At the r2SCAN with semicore states level, an O atom (bonded to 2 In, 1 Ga and 1 Zn at 1.86 to 2.24 Å) in amorphous InGaZnO4 of low density (5.53 g/cm³) (defect-free, quenched sample 5) (remark: such values missed their lab check; a learned potential made the glass) shows a quadrupole coupling C_Q of ¹⁷O of -3.03 MHz.